Q: What does DFT-r2SCAN give for the recoil ejection of SiCl3 from the surface of Si(111), with one H on each top Si atom, then modified (added HCl: 5.2 per nm²) (kick along the outward normal to the group SiCl3 as a whole, which has 1 Si-Si bond to the surface and whose Si lies 1.72 Å below the highest atom, 1.15 nm² cell at 0 K) (remark: Bader's method divides the host's own bonds unreliably)?
A: The net Bader charge of the kicked silicon atom prior to recoil is 1.83 e and the mean Bader charge ⟨q_Si⟩ of its bonding partners before the recoil is 1.49 e.